r²SCAN gives an O atom (neighbours Ga at 1.88 Å (which has 4 O), In at 2.13 Å (5 O), In at 2.17 Å (6 O); 2.78 Å from the defect) at an O vacancy (charge +2; the missing O was bonded to 2 In, 1 Ga and 1 Zn; nearest metals In at 2.0 Å, Zn at 2.0 Å, In at 2.4 Å, Ga at 2.6 Å and Ga at 3.6 Å) in amorphous In-Ga-Zn-O (In:Ga:Zn = 2:3:1) (remark: such values missed their lab check; a learned potential made the glass) a ¹⁷O C_Q of 4.45 MHz and an asymmetry parameter of the nuclear quadrupole interaction of 0.07.
RPBE on r2SCAN geometries predicts that a rhodium-for-niobium substitution (Rh(Nb)) in niobium(III) nitride [P-6m2] (remark: not checked against measurements) has a heat of solution of rhodium (references: bulk Rh and bulk Nb) of 3.48 eV.
LAK on r2SCAN geometries gives an O atom (bonded to 3 Ga and 1 Zn; 2.91 Å from the defect) at interstitial H (charge -1; as a hydroxyl; nearest metals Ga at 2.3 Å, Ga at 2.5 Å, Ga at 2.5 Å, Ga at 2.9 Å and In at 3.3 Å) in amorphous In-Ga-Zn-O (In:Ga:Zn = 1:4:1) (remark: such values missed their lab check; a learned potential made the glass; metals trap two of the electrons, and in HSE06 such forms are almost never as stable as charge +1; includes a lasting rearrangement of the glass) a ¹⁷O C_Q of -2.19 MHz.
r²SCAN gives an O atom (bonded to 2 In and 2 Ga; 3.61 Å from the defect) at an O vacancy with one H 3.5 Å away (charge -1; as H on metal; the missing O was bonded to 3 In and 1 Ga; the metals nearest to the vacant site are In at 1.6 Å, In at 1.8 Å, In at 2.2 Å, Zn at 3.5 Å and Ga at 3.6 Å) in InGaZnO4 in the amorphous state (remark: such values missed their lab check; a learned potential made the glass; metals trap two of the electrons, and in HSE06 such forms are almost never as stable as charge +1; the sign means little, as η is near 1) a ¹⁷O C_Q of 1.34 MHz and an asymmetry parameter of the nuclear quadrupole interaction of 0.93.
TASK predicts that C_Ga near the Al2O3/GaN(0001) interface (d = 1.3 Å into GaN, interface 1: Ga-polar GaN(0001)/Al2O3) (remark: one site in one model; a metastable level in HSE06; includes a wider rearrangement of the stack; the same calculation in HSE06 missed its lab check) has a Fermi level position above the GaN VBM where the stable charge state changes between -1 and -2 of 2.62 eV and a Fermi level position above the GaN VBM where the stable charge state changes between -2 and -3 of 2.75 eV.
RPBE//rev-vdW-DF2 predicts that the reaction CH2OH* → CHOH* + H* on Si-terminated HfSi(210) (axes b < c < a) has an activation energy from the adsorbed reactant of 1.01 eV.
r2SCAN+rVV10 gives antipolar o-ZrO2 (Pbca) with 12.5% Y cation substitution compensated by 3.12% vacancies on the O sublattice (εxx = εyy = -2% referred to the polar phase's (001) plane, this phase's own lowest-energy orientation, one SQS realization, Zr28Y4O62) a crystal volume per cation-sublattice site of 34.28 Å^3 and an average in-plane stress (positive = tensile, negative = compressive) of -1.5 GPa.
optB88-vdW//rev-vdW-DF2 gives Cl elimination from adsorbed SiHCl3 to adsorbed SiHCl2 on Si-terminated PtSi(011) (lattice axes b < a < c) carrying 5.1 F/nm² (A = 1.58 nm²) (remark: not checked against measurements; the surface itself rearranges; the layer rearranges into a higher form than its reference, and a lower one may exist) a ΔE_rxn (species adsorbed separately) of 0.10 eV.
rev-vdW-DF2//r2SCAN+rVV10 predicts that the reaction O-H* + SiF4 → O-SiF3* + HF (first ligand exchange) on hydroxylated α-Al2O3(0001) surface bearing 15.3 bridging OH per nm² (simulation cell of area 1.37 nm²) (remark: not checked against measurements; includes a rearrangement of the surface) has an adsorption energy prior to reaction (negative values indicate binding) of -0.77 eV.
optB88-vdW//rev-vdW-DF2 gives OH adsorbed on Ir(211) with an O precoverage of 9.1 nm⁻² (A = 1.09 nm²) (remark: the same calculation in rev-vdW-DF2 missed its lab check on clean surfaces; the layer rearranges into a higher form than its reference, and a lower one may exist; the layer has a lower arrangement that the search missed; the search may have missed a lower arrangement of the layer) a ΔE_form (ref. H2O(g) and H2(g)) of 0.11 eV and an E_ads − E_ads(clean surface), positive if weaker of 0.82 eV.
optB86b-vdW on r2SCAN geometries predicts that vacancy-mediated beryllium diffusion in molybdenum monocarbide [P-6m2] (substitutional on the C site, paired with V_C) (remark: the same calculation in r2SCAN missed its lab check) has an extrinsic diffusion activation energy (fixed vacancy concentration) of 1.95 eV.
HISS predicts that H-decorated O vacancy near the interface of amorphous SiO2 on amorphous InGaZnO4 (within non-crystalline InGaZnO4, 6.4 Å from interface no. 1) (remark: one site in one model; the defect moves or rebonds away from this site; a lower structure may be missing; the passivant doesn't stay bonded at the defect; includes a wider rearrangement of the stack; an unsure charge correction; its depth differs with its charge; not checked against measurements) has an Eb(H) at EF = EV of a-InGaZnO4 (vs. free H atom, Eb > 0 means bound) of 5.83 eV, a hydrogen binding energy (positive when bound, relative to the free atom) for a midgap Fermi level in amorphous InGaZnO4 of 4.05 eV and a binding energy with respect to atomic H (positive = exothermic binding) at EF = EC of amorphous InGaZnO4 of 2.27 eV.